MgTeSe4 (P2/c) | LAK | electronic density of states near the Fermi level (within about 0.4 eV): 0.374 states/eV per atom
Sr₂IrPtN₂ (Pmmm, no. 47) | r2SCAN | electronic density of states near the Fermi level (within about 0.4 eV): 0.281 states/eV per atom
Ca₃Hf₂ZrSb₆ (Cm, no. 8) | PBEsol | electronic density of states near the Fermi level (within about 0.4 eV): 0.327 states/eV per atom | G_VRH: 25.68 GPa | Young's modulus (Voigt–Reuss–Hill average): 67.31 GPa | maximum zone-centre vibrational frequency of the computational cell: 196.4 cm-1 | excess enthalpy over a mechanical mixture of R3m CaZrSb₂ and R3m CaHfSb₂: 0.021 meV/atom | Voigt-Reuss-Hill Poisson ratio ν_VRH: 0.311
Sr₂Ag₄Ga₂SnSi (C2, no. 5) | HSE06 | electronic density of states near the Fermi level (within about 0.4 eV): 0.339 states/eV per atom
YTiSi (P4/nmm, no. 129) | PBEsol | electronic density of states near the Fermi level (within about 0.4 eV): 1.090 states/eV per atom | maximum zone-centre vibrational frequency of the computational cell: 313.2 cm-1
MgCd₂Ir₉ (Imm2, no. 44) | PBEsol | electronic density of states near the Fermi level (within about 0.4 eV): 0.659 states/eV per atom | G_VRH: 125.1 GPa | Young's modulus (Voigt–Reuss–Hill average): 326.8 GPa | maximum zone-centre vibrational frequency of the computational cell: 332.5 cm-1 | excess enthalpy over a mechanical mixture of Imm2 MgIr₃ and Imm2 CdIr₃: -5.972 meV/atom | Voigt-Reuss-Hill Poisson ratio ν_VRH: 0.306
Zn3Al (Pm-3m) | HSE12s | electronic density of states near the Fermi level (within about 0.4 eV): 0.272 states/eV per atom
Mg₂ScTi₃C₂Sn₂ (Fmmm, no. 69) | r2SCAN | electronic density of states near the Fermi level (within about 0.4 eV): 0.625 states/eV per atom | maximum zone-centre vibrational frequency of the computational cell: 616.6 cm-1 | excess enthalpy over a mechanical mixture of P4/mmm MgSc₂CSn and P4/mmm MgTi₂CSn: 16.95 meV/atom